Calculated properties

According to r2SCAN, orthorhombic Ag5Al5Ca2 (space group Amm2, no. 38) has an energy of formation of -0.25 eV per atom. At the r2SCAN level, tetragonal Al4Au8La (space group I4/mmm, no. 139) shows a mean Bader charge (La) of 1.70 e, a mean Bader charge (Au) of -1.06 e and a mean Bader charge (Al) of 1.70 e. According to r2SCAN+rVV10, orthorhombic AgCsNpS3 (space group Cmcm, no. 63) has a hole mass (along a) of 1.7 m_e, a hole mass (along c) of 2.4 m_e and a hole mass (along b) of 28 m_e. According to r2SCAN, Mg14AlSb (space group Amm2) has a quadrupole coupling size (Sb) of 62.4 MHz and a highest NQR line (Sb) of 17.8 MHz. At the r2SCAN level, tetragonal BMn2 shows an electrons per atom (filled shells, Mn 3d) of 5.8, a band centre from the Fermi level (filled shells, Mn 3d) of -2.63 eV, an electrons per atom (filled shells, B 2p) of 2.7 and a band centre from the Fermi level (filled shells, B 2p) of -4.69 eV. At the r2SCAN+U+rVV10 level, orthorhombic Br2OV (space group Immm, no. 71) shows a volume of 20.9 Å³ per atom. According to r2SCAN, orthorhombic AlCaPt (space group Pnma, no. 62) has a reflectance (450 nm) of 49 %, a reflectance (550 nm) of 51 %, a reflectance (633 nm) of 59 % and a reflectance (650 nm) of 60 %. At the r2SCAN level, BaPuN2 (space group P63/mmc) shows a wavelength (dip in reflectance) of 550 nm and a reflectance (dip in reflectance) of 26 %. According to r2SCAN+rVV10, triclinic C22H40N2O4 (space group P-1, no. 2) has an energy of formation of -0.27 eV per atom. According to r2SCAN, BaPtCu2 (space group R3m) has an absorption of a small sphere in water (400 to 700 nm) of 20 μm²/μm³ and an absorption of a small sphere in water (700 to 1350 nm) of 7.3 μm²/μm³. At the r2SCAN+rVV10 level, rhombohedral CeLiPo2 (space group R-3m, no. 166) shows a net moment of 0.00 μB per atom. At the r2SCAN level, tetragonal AsPd4Sn3Sr2 (space group P-4m2, no. 115) shows a width of hyperbolic range of 0.00 eV and a mean interband ε2 from 800 to 2500 nm of 39. At the r2SCAN+U level, LiCoMnO4 (space group Imma) shows a volume of 9.3 Å³ per atom. At the r2SCAN+U level, monoclinic Bi2CoO6Ti (space group Pm, no. 6) shows a mean spins with what they induce (Co) of 3 μB. At the r2SCAN level, rhombohedral Ni2RhSc4 (space group R-3m, no. 166) shows an interband ε2 (0.5 eV) of 62, an interband ε2 (0.75 eV) of 48, an interband ε2 (1 eV) of 35, an interband ε2 (1.25 eV) of 23, an interband ε2 (1.5 eV) of 18 and an interband ε2 (2 eV) of 12. According to r2SCAN shifted to the HSE06 gap, monoclinic CuGaSSe (space group Cc, no. 9) has a refractive index at 589 nm (perpendicular to the ab plane) of 2.99, a refractive index at 589 nm (along b) of 3.05 and a refractive index at 589 nm (along a) of 3.06.